DFT results

Ba$_{2}$Cu$_{2}$SSe$_{2}$ (space group C2/m), neutral Se antisite on the S site, 28-atom cell, from the pure elements / DFT (PBEsol) / energy of formation 0.56 eV